Computed values

TaRe2 (I4/mmm), (110) surface, 8.9 Å film / PBEsol / mean density of states in a window of roughly ±0.2 eV centred on EF: 0.814 states/eV per atom
Ta₅NbN₆ (10-10) surface (P-62m, no. 189), 9.0-Å-thick slab / LDA / mean density of states in a window of roughly ±0.2 eV centred on EF: 0.483 states/eV per atom
delafossite PdCoO₂ (11-20) surface (R-3m, no. 166), 5.6-Å-thick slab / r2SCAN / mean density of states in a window of roughly ±0.2 eV centred on EF: 0.438 states/eV per atom
TaTe2 (P63/mmc), sheet, 5 layers / LDA (VWN) / mean density of states in a window of roughly ±0.2 eV centred on EF: 0.810 states/eV per atom
face-centered cubic Hf (110) surface, 18.7-Å-thick slab / PBEsol / mean density of states in a window of roughly ±0.2 eV centred on EF: 1.397 states/eV per atom
W (110) surface, 4.5-Å-thick slab / WC / mean density of states in a window of roughly ±0.2 eV centred on EF: 0.969 states/eV per atom
TiCu, (100) slab, thickness ≈ 8 Å, Ag substituted for the outermost Cu / PBE / mean density of states in a window of roughly ±0.2 eV centred on EF: 1.095 states/eV per atom
B2 CoFe / AM05 / mean density of states in a window of roughly ±0.2 eV centred on EF: 0.724 states/eV per atom / ⟨vF⟩: 3.786 10⁵ m/s / spin polarization near EF: -55.64 % / largest on-site spin moment: 2.768 μ_B; vs observed: ordered moment = 2.9 μB (for Fe)